{"formula": "O vacancy in the interfacial region of orthorhombic Hf0.5Zr0.5O2(100) on amorphous SiO2", "case": "5.8 Å into the amorphous SiO2 from interface 2, at a site bonded to 2 Si", "xc": "HSE", "remark": "one site in one model; a metastable level; this method missed its lab check", "vertical level above valence band of orthorhombic Hf0.5Zr0.5O2 (charge +1 to 0) [eV]": 2.95, "relaxation energy after the vertical transition from charge +1 to 0 [eV]": 2.09, "offset ΔQ of the potential energy minima in the configuration coordinate diagram, +1/0 [amu^½ Å]": 2.8}